Task: estimate the PBE0-D3(BJ)//ωB97X-D3(BJ) result for dissociative ionization of gaseous MnOBr into MnO + Br⁺ + 2 e⁻ by electron impact (remark: not checked against measurements).
Answer: thermochemical threshold at 0 K 14.89 eV

Task: estimate the r2SCAN-D4//ωB97X-D3(BJ) result for the gas-phase dissociative ionization e⁻ + HfCp2(OMe) → HfCp2 + OCH3⁺ (rearranged) + 2 e⁻ (remark: not checked against measurements; a ground state's spin is unsure).
Answer: thermochemical threshold at 0 K 12.31 eV

Q: What does B2GP-PLYP-D3(BJ)//ωB97X-D3(BJ) give for the gas-phase dissociative electron attachment e⁻ + GeMe2(CF3) → GeMe2 + CF3⁻ (remark: not checked against measurements; a structure keeps a stray imaginary mode)?
A: The thermochemical threshold at 0 K is 0.46 eV.

Task: estimate the PBE0-D3(BJ)//ωB97X-D3(BJ) result for the gas-phase ion-pair formation e⁻ + CuCp(C2H4) → CuCp⁻ + C2H4⁺ + e⁻ (remark: not checked against measurements; a structure keeps a stray imaginary mode).
Answer: thermochemical threshold at 0 K 11.17 eV

Task: estimate the r2SCAN-D4//ωB97X-D3(BJ) result for dissociative electron attachment to gas-phase Co(CO)2(NO)(NH3) forming NO⁻ and Co(CO)2(NH3) (remark: not checked against measurements).
Answer: thermochemical threshold at 0 K 2.27 eV

Q: What does r2SCAN-D4//ωB97X-D3(BJ) give for the gas-phase dissociative ionization e⁻ + ZnMe(iPr) → Zn(iPr) + CH3⁺ + 2 e⁻ (remark: not checked against measurements)?
A: The thermochemical threshold at 0 K is 12.92 eV.

Task: estimate the B2GP-PLYP-D3(BJ)//ωB97X-D3(BJ) result for the gas-phase dissociative ionization e⁻ + SnCl3(NHMe) → SnCl3⁺ + NHMe + 2 e⁻ (remark: not checked against measurements).
Answer: thermochemical threshold at 0 K 11.42 eV

Q: What does ωB97M-V//ωB97X-D3(BJ) give for the gas-phase ion-pair dissociation e⁻ + YF2 → YF⁺ + F⁻ + e⁻ (remark: not checked against measurements)?
A: The thermochemical threshold at 0 K is 9.53 eV.

Q: What does CCSD(T)//ωB97X-D3(BJ) give for the gas-phase dissociative electron attachment e⁻ + Sn(allyl) → Sn⁻ + allyl (remark: not checked against measurements)?
A: The thermochemical threshold at 0 K is 0.80 eV.

Q: What does ωB97M-V//ωB97X-D3(BJ) give for dissociative ionization of gaseous CBrI3 into CI3 + Br⁺ + 2 e⁻ by electron impact?
A: The thermochemical threshold at 0 K is 13.85 eV.

Q: What does B2GP-PLYP-D3(BJ)//ωB97X-D3(BJ) give for the gas-phase dissociative ionization e⁻ + TiCpF2 → TiCpF + F⁺ + 2 e⁻ (remark: not checked against measurements)?
A: The thermochemical threshold at 0 K is 23.50 eV.

Q: What does r2SCAN-D4//ωB97X-D3(BJ) give for dissociative ionization of gaseous YH2(NH2) into YH(NH2) + H⁺ + 2 e⁻ by electron impact (remark: not checked against measurements)?
A: The thermochemical threshold at 0 K is 16.58 eV.

Task: estimate the r2SCAN-D4//ωB97X-D3(BJ) result for the ionizing electron–GeF(NH2)2 collision in the gas phase that yields the GeF(NH2) cation, a neutral NH2 fragment and 2 free electrons (remark: not checked against measurements).
Answer: thermochemical threshold at 0 K 10.97 eV

Q: What does PBE0-D3(BJ)//ωB97X-D3(BJ) give for the gas-phase ion-pair dissociation e⁻ + TiF(OH)3 → Ti(OH)3⁺ + F⁻ + e⁻ (remark: not checked against measurements)?
A: The thermochemical threshold at 0 K is 9.80 eV.

Q: What does PBE0-D3(BJ)//ωB97X-D3(BJ) give for the gas-phase dissociative ionization e⁻ + SnEt2Cl2 → SnEtCl2⁺ + C2H5 + 2 e⁻ (remark: not checked against measurements)?
A: The thermochemical threshold at 0 K is 10.22 eV.

Q: What does ωB97M-V//ωB97X-D3(BJ) give for the gas-phase ion-pair formation e⁻ + Ta(NEt2) → Ta⁻ + NEt2⁺ (rearranged) + e⁻ (remark: not checked against measurements; an atom's spin-orbit lowering may be too small)?
A: The thermochemical threshold at 0 K is 8.67 eV.

Q: What does PBE0-D3(BJ)//ωB97X-D3(BJ) give for dissociative ionization of gaseous CF3CH2CHF2 into CHF2CHCF3 + H⁺ + 2 e⁻ by electron impact (parent molecule: 1,1,1,3,3-pentafluoropropane)?
A: The thermochemical threshold at 0 K is 17.91 eV.

Task: estimate the r2SCAN-D4//ωB97X-D3(BJ) result for the gas-phase dissociative ionization e⁻ + MoCl4(NEt2) → MoCl4⁺ + NEt2 + 2 e⁻ (remark: not checked against measurements).
Answer: thermochemical threshold at 0 K 10.42 eV

Task: estimate the B2GP-PLYP-D3(BJ)//ωB97X-D3(BJ) result for the gas-phase dissociative electron attachment e⁻ + ScCl3(NCMe) → ScCl2(NCMe) + Cl⁻ (NCMe: acetonitrile) (remark: not checked against measurements).
Answer: thermochemical threshold at 0 K 1.60 eV

Q: What does CCSD(T)//ωB97X-D3(BJ) give for dissociative ionization of gaseous TiI3 into TiI2 + I⁺ + 2 e⁻ by electron impact (remark: not checked against measurements; some of this molecule's thresholds have a large triples correction; includes a large, rough spin-orbit shift)?
A: The thermochemical threshold at 0 K is 13.19 eV.

Task: estimate the B2GP-PLYP-D3(BJ)//ωB97X-D3(BJ) result for WCl⁻ formation by electron attachment to gas-phase WHCl with loss of a neutral hydrogen atom (remark: not checked against measurements).
Answer: thermochemical threshold at 0 K 1.42 eV

Task: estimate the PBE0-D3(BJ)//ωB97X-D3(BJ) result for the gas-phase dissociative electron attachment e⁻ + SiMe3(SH) → SiMe3⁻ + SH (remark: not checked against measurements).
Answer: thermochemical threshold at 0 K 3.23 eV

Task: estimate the B2GP-PLYP-D3(BJ)//ωB97X-D3(BJ) result for the gas-phase dissociative ionization e⁻ + GaBr3(NHMe2) → GaBr3 + HNMe2⁺ + 2 e⁻ (remark: not checked against measurements).
Answer: thermochemical threshold at 0 K 9.79 eV

Q: What does B2GP-PLYP-D3(BJ)//ωB97X-D3(BJ) give for the gas-phase ion-pair formation e⁻ + PH(tBu) → P(tBu)⁺ (rearranged) + H⁻ + e⁻ (remark: not checked against measurements)?
A: The thermochemical threshold at 0 K is 9.82 eV.

Task: estimate the ωB97M-V//ωB97X-D3(BJ) result for the gas-phase ion-pair formation e⁻ + SiHBr3 → SiBr3⁺ + H⁻ + e⁻ (remark: not checked against measurements).
Answer: thermochemical threshold at 0 K 10.53 eV

Q: What does r2SCAN-D4//ωB97X-D3(BJ) give for the gas-phase dissociative electron attachment e⁻ + CH2I2 → CH2I⁻ + I (remark: not checked against measurements)?
A: The thermochemical threshold at 0 K is 1.04 eV.

Q: What does PBE0-D3(BJ)//ωB97X-D3(BJ) give for the gas-phase dissociative ionization e⁻ + SiMe2Ph → SiMePh + CH3⁺ + 2 e⁻ (remark: not checked against measurements)?
A: The thermochemical threshold at 0 K is 12.79 eV.

Q: What does CCSD(T)//ωB97X-D3(BJ) give for the gas-phase ion-pair formation e⁻ + Y(vinyl)Cl2 → YCl2⁺ + C2H3⁻ + e⁻ (remark: not checked against measurements)?
A: The thermochemical threshold at 0 K is 9.51 eV.

Task: estimate the ωB97M-V//ωB97X-D3(BJ) result for the gas-phase dissociative ionization e⁻ + Al(NEt2)3 → Al(NEt2)2⁺ + NEt2 + 2 e⁻ (remark: not checked against measurements).
Answer: thermochemical threshold at 0 K 9.40 eV

Q: What does PBE0-D3(BJ)//ωB97X-D3(BJ) give for the gas-phase dissociative ionization e⁻ + VOF3 → VF3⁺ + O + 2 e⁻ (remark: not checked against measurements)?
A: The thermochemical threshold at 0 K is 15.42 eV.

Task: estimate the ωB97M-V//ωB97X-D3(BJ) result for the polar dissociation of an isolated CF3SO3H molecule by electron impact to isomerized CF3SO3⁺ and H⁻ (parent molecule: trifluoromethanesulfonic acid) (remark: not checked against measurements).
Answer: thermochemical threshold at 0 K 12.37 eV

Q: What does r2SCAN-D4//ωB97X-D3(BJ) give for the gas-phase dissociative ionization e⁻ + MeNH2 → NHMe + H⁺ + 2 e⁻ (parent molecule: methylamine)?
A: The thermochemical threshold at 0 K is 17.57 eV.